First-principles data

Si4GeSn3 [#160], (0001) plane strained biaxially by -2%
functional: DFT (LDA)
D(E) averaged from about 0.2 eV below to about 0.2 eV above E_F: 0.216 states/eV per atom